Computed values

formula & system & method & result \\
\hline
gaseous MnEt(CO)4 & name: tetracarbonyl(ethyl)manganese & ωB97X-D3(BJ) & length of the shortest bond between central Mn and ligand C 1.807 Å; longest Mn–C distance from the central atom to a ligand 2.040 Å; θ$_{min}$(C–Mn–C) 88 deg; maximum C-Mn-C angle 176 deg \\
gaseous MnCp(CO)2(N2)⁺ & doublet, cation of: dicarbonyl(cyclopentadienyl)(dinitrogen)manganese & ωB97X-D3(BJ) & length of the shortest bond between central Mn and ligand C 1.900 Å; longest Mn–C distance from the central atom to a ligand 2.161 Å; Mn(center)–N(ligand) distance 2.012 Å; C–Mn–C valence angle 87 deg; C–Mn–Cp(centroid) angle 122 deg; minimum C-Mn-N angle 95 deg \\